{"compound": "monoclinic hafnium oxide", "space_group": "No. 14", "system": "complex formed by an oxygen self-interstitial and niobium incorporated on the hafnium sublattice (Oᵢ–Nb_Hf), charge 0, spin 1/2, about C1 symmetry, nucleus: Nb with 7 O at 1.93 to 2.33 Å, part of the defect, 3.66 Å from the atom with the most spin", "method": "PBEsol on HSE06 geometries", "remark": "transition-metal guests' couplings missed their lab check; this charge is never the stable one", "A_iso(⁹³Nb) [MHz]": 0.22, "dipolar ⁹³Nb hyperfine coupling T (A∥ = A_iso + 2T) [MHz]": 0.45}